## Sr₂Ca₂SiGe (Imma, #74), +1.5% biaxial strain in the (001) plane
WC results
orientationally averaged effective hole mass (harmonic average): 0.399 mₑ

## KAlS₂ (C2, #5)
r²SCAN results
remark: doubtful
orientationally averaged effective hole mass (harmonic average): 2.514 mₑ

## orthorhombic tridymite (SiO₂) (C222₁, #20), -1% uniaxial strain along [100]
GGA-PBEsol results
remark: doubtful
orientationally averaged effective hole mass (harmonic average): 2.503 mₑ

## SrHfO3 (P63/mmc)
r²SCAN results
orientationally averaged effective hole mass (harmonic average): 1.610 mₑ